Computed values

SevenNet-l3i5 (machine-learned potential) run on VNiSi (Imma) finished: formation energy from the elements = -0.53 eV per atom
PBEsol+D3(BJ)-ATM run on Cs₄SeTe (P4/mmm, No. 123) finished: formation energy from the elements = -1.09 eV per atom
WC run on Al₃As₂GaPSb (Pm, No. 6) finished: formation energy from the elements = -0.33 eV per atom
r²SCAN run on Bi₂CsKO₄ (C2, No. 5) finished: formation energy from the elements = -1.45 eV per atom
rMS-RPBEl run on O₆PdV₂ (C2/m, No. 12) (remark: doubtful: it includes the strain energy of another functional's geometry) finished: formation energy from the elements = -1.76 eV per atom
r2SCAN+D3(BJ)-ATM run on LaSe₆Sr₂Ta (R-3, No. 148) finished: formation energy from the elements = -1.72 eV per atom
r²SCAN run on Ba3SrN4Cl2 (P1) finished: formation energy from the elements = -1.42 eV per atom
PET-MAD-S 1.6 (machine-learned potential) run on As₄BeSi₂Zn (I-4, No. 82) finished: formation energy from the elements = -0.28 eV per atom
TM run on HfMoSn2S8 (C2/m) finished: formation energy from the elements = -0.77 eV per atom
BEEF-vdW run on Hf8Ga2SiGe (P422) finished: formation energy from the elements = -0.53 eV per atom
PET-OMAD-S (machine-learned potential) run on Ge₇SiW₄ (Imm2, No. 44) finished: formation energy from the elements = -0.08 eV per atom
SCAN run on GeI₄Li₂ (C2/m, No. 12) finished: formation energy from the elements = -1.03 eV per atom
GGA-PBEsol run on B₂GeO₆Zn (R-3, No. 148) finished: formation energy from the elements = -2.04 eV per atom
BEEF-vdW run on AsFS₂Se₃ (P1, No. 1) (remark: doubtful: it relaxed to a cell whose proportions differ from the given one's by over 8%) finished: formation energy from the elements = -0.40 eV per atom
GGA-PBEsol run on AlGa₂N₄Sc (Pmm2, No. 25) finished: formation energy from the elements = -1.07 eV per atom
PET-OMAD-S (machine-learned potential) run on CaAg5Ga (I-4m2) finished: formation energy from the elements = -0.19 eV per atom
r2SCAN+SOC run on MgIr2 (Fd-3m) finished: formation energy from the elements = -0.23 eV per atom
optB88-vdW run on NbSiW (Pmmn, No. 59) finished: formation energy from the elements = -0.30 eV per atom
PET-OMat-S (machine-learned potential) run on Hg₂STe₃Zn₂ (Pm, No. 6) finished: formation energy from the elements = -0.28 eV per atom
PET-OMat-S (machine-learned potential) run on CdCu₂Se₃SiTe (Cm, No. 8) finished: formation energy from the elements = -0.32 eV per atom
WC run on AsGa₄N₂Sb (Pmm2, No. 25) (remark: doubtful: it includes the strain energy of another functional's geometry) finished: formation energy from the elements = 0.01 eV per atom
GGA-PBEsol run on CrFe₂Ir₉ (P-3m1, No. 164) finished: formation energy from the elements = -0.08 eV per atom
r²SCAN run on Sc2AlN3 (Immm) finished: formation energy from the elements = -1.86 eV per atom
GGA-PBEsol run on Cu2GeO3 (Cc) finished: formation energy from the elements = -0.88 eV per atom
SOGGA run on AgPSn (R3m, No. 160) finished: formation energy from the elements = 0.14 eV per atom
GGA-PBEsol run on Al₃As₂In₄Sb₅ (R3m, No. 160) finished: formation energy from the elements = -0.11 eV per atom
MACE-MPA-0 (machine-learned potential) run on BaPt2Cu4 (I4/mmm) finished: formation energy from the elements = -0.17 eV per atom
SG4 run on AgAuLi₂S₄Ti (I222, No. 23) (remark: doubtful: it includes the strain energy of another functional's geometry) finished: formation energy from the elements = -0.84 eV per atom
r²SCAN run on Cl₂I₂Li₃Na (C2, No. 5) finished: formation energy from the elements = -1.76 eV per atom
GGA-PBEsol run on VB (I41/amd) finished: formation energy from the elements = -0.90 eV per atom [observed: VB (Cmcm): formation enthalpy -138.49 kJ/mol (298 K)]
PET-OMAD-S+D3(BJ) (machine-learned potential) run on Na2HgCl4 (Cmmm) finished: formation energy from the elements = -1.40 eV per atom
HSE06 run on MoRu₂W (P4/mmm, No. 123) (remark: doubtful: it includes the strain energy of another functional's geometry) finished: formation energy from the elements = 0.08 eV per atom